First-principles data

Compound & Symmetry & Functional & Computed band gap [eV] \\
\hline
Bi₂VSbO₈ & I4̄ & TPSS & 2.45 \\